Computed values

crystal & symmetry & case & theory & remark & E$_{vac}$ − E$_{F}$ [eV] \\
\hline
PtN2 & - & (001) film, about 12 Å thick, with P for the outermost N & r²SCAN & - & 5.17 \\
Ti$_{2}$TaMo$_{6}$ & No. 12 & (001) slab, 8.2 Å thick film & vdW-DF2 & - & 4.06 \\
Ba$_{4}$AsP & No. 123 & (101) slab, 17.6 Å thick film & r²SCAN & - & 1.96 \\
Zr2AgIn & P4/mmm & (110) surface, 6.6 Å film & HLE17 & - & 4.18 \\
BaMg$_{5}$Pt$_{2}$ & No. 71 & (100) slab, 10.8 Å thick film & HISS & - & 3.26 \\
Zr2PtSi2Ge & Pmn21 & (100) surface, 4.0 Å film & HSE & - & 4.66 \\
CrPd4 & - & (001) film, about 8 Å thick, with V for the outermost Cr & GGA-PBEsol & doubtful & 4.99 \\
manganese dioxide & - & (001) surface slab, thickness ≈ 10 Å, Se substituted for the outermost O & HSE & - & 5.91 \\
AgCuSnTe3 & P21/m & (010) surface, 8.6 Å film & GGA-PBEsol & - & 4.82 \\
Nb2WTiC4 & R3m & (11-20) surface, 6.2 Å film & HSE & - & 4.03 \\
Ru$_{2}$ZnAl$_{3}$ & No. 123 & (110) slab, 8.8 Å thick film & r²SCAN & - & 4.63 \\
Sc$_{2}$Pd$_{2}$Ge & No. 15 & (110) slab, 9.5 Å thick film & HSE & - & 3.03 \\
WTi2VC4 & - & (11-20) film, about 8 Å thick, with Nb for the outermost Ti & LDA & - & 4.31 \\
HfPo & No. 194 & (11$\bar{2}$0) slab, 5.6 Å thick film & HSE & - & 3.60 \\
Pd4CuIn & C2/m & (110) surface, 10.4 Å film & v2-sregTM & - & 4.75 \\
TaWMo2C4 & P3m1 & (11-20) surface, 4.4 Å film & r²SCAN & - & 4.27 \\